According to LAK, orthorhombic Hf-Ti-Ru compound HfTiRu (space group Cmcm, orthorhombic) has a density of states within about 0.4 eV of the Fermi level of 0.920 states/eV per atom.